Calculated properties

compound & space group & theory & E$_f$ [eV per atom] \\
\hline
AgInI2 & I4/mcm & r2SCAN+rVV10 & -0.4 \\
Ho$_2$CuSb$_4$ & C2/m, no. 12 & r2SCAN+rVV10 & -0.8 \\